First-principles data

1. gallium nitride, N-site vacancy complexed with Mg incorporated on the Ga sublattice, charge +1, spin 1/2, about Cs symmetry, nucleus: Ga with 4 N at 1.93 to 2.00 Å, 6.25 Å from the atom with the most spin: PBEsol on HSE06 geometries (remark: this charge is never the stable one; rough, as it's sensitive to the k-mesh; the isotropic part lacks core polarization) isotropic ⁶⁹Ga hyperfine coupling a 33.7 MHz, axial ⁶⁹Ga hyperfine coupling b (A∥ = a + 2b) 1.44 MHz
2. IGZO [P2/m], interstitial O complexed with Sn incorporated on the Ga sublattice, Ga and Zn ordered in rows, charge 0, spin 1/2, about C1 symmetry, nucleus: Ga with 5 O at 1.84 to 2.06 Å, 1.84 Å from the atom with the most spin: DD-PBE0 on HSE06 geometries (remark: this charge is never the stable one; the isotropic part lacks core polarization) isotropic ⁶⁹Ga hyperfine coupling a -65.6 MHz, axial ⁶⁹Ga hyperfine coupling b (A∥ = a + 2b) 4.90 MHz
3. β-gallium(III) oxide [C2/m], P incorporated on the O sublattice, charge +2, spin 1/2, on the O site with 3 Ga at a mean 1.91 Å, about C1 symmetry, nucleus: Ga with 5 O at 1.92 to 2.09 Å and 1 P at 2.38 Å, 2.38 Å from the atom with the most spin: HSE06 (remark: this charge is never the stable one; the isotropic part lacks core polarization) isotropic ⁶⁹Ga hyperfine coupling a 142 MHz, axial ⁶⁹Ga hyperfine coupling b (A∥ = a + 2b) 13.7 MHz
4. gallium arsenide, H interstitial complexed with an As-site vacancy, charge -1, spin 1/2, about C1 symmetry, nucleus: Ga with 3 As at 2.48 to 2.50 Å and 1 H at 2.56 Å, with the most spin: PBEsol on HSE06 geometries (remark: this charge is never the stable one; the isotropic part lacks core polarization) isotropic ⁶⁹Ga hyperfine coupling a 1766 MHz, axial ⁶⁹Ga hyperfine coupling b (A∥ = a + 2b) 52.4 MHz